compound	system	method	remark	result
Mg-doped rutile TiO2 with 1 Mg replacing Ti and 1 O vacancy per 8 formula units	most stable configuration found, (101)-oriented film pseudomorphic on IrO2, P1 symmetry	r²SCAN+rVV10	not checked against measurements; for one orientation of the dopants	calculated VBM–CBM gap 2.57 eV
layered hexagonal (held flat) GaN with Gd on 16.7% of the cation sites	stress-free, one quasi-random Ga40Gd8N48 cell	HSE06 on r²SCAN+rVV10 geometries	this method missed its lab check; 4f levels left out	calculated VBM–CBM gap (counting any defect levels) 2.27 eV
polar orthorhombic (Pca21) HfO2 with Ti on 6.25% of the cation sites	(111) growth plane, -2% biaxial strain, disorder represented by a single quasi-random Hf30Ti2O64 supercell	HSE06 on r²SCAN+rVV10 geometries	not checked against measurements	calculated VBM–CBM gap (counting any defect levels) 4.74 eV
cubic zinc-blende GaN with 12.5% of the cations substituted by Zn and 4.17% by Mo	fully relaxed Ga40Zn6Mo2N48 supercell, one special quasi-random structure	r²SCAN+rVV10	the same calculation in HSE06 missed its lab check	calculated VBM–CBM gap (counting any defect levels) 0.59 eV
scandium-doped ZrO2, monoclinic P21/c polymorph, 6.25% cation-site substitution, 1.56% of O sites vacant as compensation	polar-phase (001) in-plane lattice, ε_∥ = +3%, this phase in its lowest-energy epitaxial orientation, single quasirandom Zr30Sc2O63 supercell	LDA	not checked against measurements	calculated VBM–CBM gap (counting any defect levels) 3.40 eV
La-substituted GaN in the layered hexagonal phase, kept flat, with La at 33.3% cation-site occupancy	in-plane cell vectors of the wurtzite phase's (0001) plane scaled by +2% biaxial strain, one special quasi-random Ga32La16N48 cell	HSE06 on r²SCAN+rVV10 geometries	this method missed its lab check	calculated VBM–CBM gap (counting any defect levels) 2.08 eV
P42/nmc tetragonal HfO2, Nd on 6.25% of cation sites, compensating O vacancies on 1.56% of O sites	fully relaxed Hf30Nd2O63 supercell, one special quasi-random structure	HSE06	not checked against measurements; the tetragonal cell is distorted, and is tetragonal only on average; 4f levels left out	calculated VBM–CBM gap (counting any defect levels) 5.96 eV
polar orthorhombic (Pca21) Hf0.5Zr0.5O2 with Ba on 3.12% of the cation sites and compensating vacancies on 1.56% of the O sites	(001) film at -3% biaxial strain, one quasi-random Zr16Hf15BaO63 cell	HSE06 on r²SCAN+rVV10 geometries	not checked against measurements	calculated VBM–CBM gap (counting any defect levels) 5.47 eV
a stack of WS2, MoS2 and WS2 (bottom to top) in AbA CaC AcA stacking	sites lettered from the bottom, anions in capitals, strained to a common lattice	rev-vdW-DF2	not checked against measurements	calculated VBM–CBM gap 1.10 eV
Ce-doped m-HfO2 (P21/c, 12.5% of cation sites) with layer-by-layer dopant filling of adjacent cation planes normal to the polar phase's c axis	Hf28Ce4O64 cell at its equilibrium lattice parameters	HSE06	not checked against measurements	calculated VBM–CBM gap (counting any defect levels) 4.04 eV
monoclinic P21/c ZrO2 doped with 12.5% Ce on the cation sites	fully relaxed Zr28Ce4O64 supercell, one special quasi-random structure	HSE06 on r²SCAN+rVV10 geometries	not checked against measurements	calculated VBM–CBM gap (counting any defect levels) 3.95 eV
rock salt GaN with Ca on 4.17% of the cation sites and Ti on 4.17% of the cation sites	stress-free, one quasi-random Ga44Ca2Ti2N48 cell	PBEsol	the same calculation in HSE06 missed its lab check	calculated VBM–CBM gap (counting any defect levels) 0.64 eV
antipolar orthorhombic (Pbca) Hf0.5Zr0.5O2 with Ti on 6.25% of the cation sites	clamped to the polar phase's (001) plane at +1% biaxial strain, in its own lowest orientation, one quasi-random Hf15Zr15Ti2O64 cell	HSE06 on r²SCAN+rVV10 geometries	not checked against measurements	calculated VBM–CBM gap (counting any defect levels) 4.64 eV
Ge-substituted Pbca ZrO2 (antipolar orthorhombic), Ge/(all cations) = 6.25%	polar-phase (111) in-plane lattice, ε_∥ = -1%, this phase in its lowest-energy epitaxial orientation, single quasirandom Zr30Ge2O64 supercell	r²SCAN	not checked against measurements	calculated VBM–CBM gap (counting any defect levels) 3.86 eV
monoclinic (P21/c) ZrO2 with Mg on 9.38% of the cation sites and compensating vacancies on 4.69% of the O sites	stress-free, one quasi-random Zr29Mg3O61 cell	HSE06	not checked against measurements	calculated VBM–CBM gap (counting any defect levels) 5.14 eV
ZrO2:(Y,Mo) in the polar Pca2₁ phase, on 12.5% and 6.25% of cation sites respectively	zero stress, single Zr26Y4Mo2O64 SQS, lowest-energy unconstrained switching path found, 32 f.u. reversed	HSE06 on r²SCAN+rVV10 geometries	-	calculated VBM–CBM gap (at the transition state) 3.26 eV